[r2SCAN] amorphous InGaZnO4 (cooled at 3 K/ps), In atom (neighbours O at 2.16, 2.19, 2.20, 2.21 and 2.24 Å; H at 1.89 Å; nearest metal Ga at 3.09 Å; 1.89 Å from the defect) at interstitial H (charge -1; as H on metal; nearest metals In at 1.9 Å, In at 2.0 Å, Ga at 2.7 Å, Ga at 2.8 Å and Zn at 3.0 Å) (remark: such values missed their lab check, which had only other elements; a learned potential made the glass; usually not the lowest form at this charge): quadrupole coupling C_Q of ¹¹⁵In = -194 MHz, field-gradient asymmetry η = 0.56